PET-MAD-S 1.6 (machine-learned potential) predicts that YSc5N6 in C2/m has a formation energy of -2.15 eV atom⁻¹.
DFT-PBE gives TiTaRu2 in Pmma a formation energy of -0.53 eV atom⁻¹.
DFT-r2SCAN gives ZrHfC2 in R-3m a formation energy of -1.10 eV atom⁻¹.
SevenNet-0 (machine-learned potential) gives MgZn3Cd2O6 in Cm a formation energy of -1.51 eV atom⁻¹.
DFT-PBEsol predicts that NaCuSe in P4/nmm has a formation energy of -0.59 eV atom⁻¹.
DFT-r2SCAN gives MgRuO3 in R3c a formation energy of -1.84 eV atom⁻¹.
PET-OMAD-S (machine-learned potential) gives an ultrathin sheet of 3R-NbS2 (1 layer thick) (remark: doubtful: it includes the strain energy of another functional's geometry) a formation energy of -1.10 eV atom⁻¹.
PET-MAD-S 1.6 (machine-learned potential) predicts that In3PAsSb in Cm has a formation energy of -0.31 eV atom⁻¹.